Simulation summary

Calculations on Si-substituted ZrO2 (monoclinic, P21/c) with a Si cation fraction of 6.25% (epitaxially strained to the (111) plane of the polar phase at +3% biaxial strain, in its own lowest-energy orientation, single Zr30Si2O64 SQS) with r2SCAN+rVV10 yield an effective coordination number (ECN) of Si of 4.9, an average length of bonds to Si of 1.778 Å, an effective coordination number (ECN) of Zr of 6.5, an average length of bonds to Zr of 2.137 Å, an effective coordination number (ECN) of O of 3.1 and an average length of bonds to O of 2.092 Å.